First-principles data

## CaC2-type yttrium dicarbide, molybdenum substitutional on yttrium (Mo_Y), substitution level 1/16
r2SCAN results
mean density of states in a window of roughly ±0.4 eV centred on EF: 0.243 states/eV per atom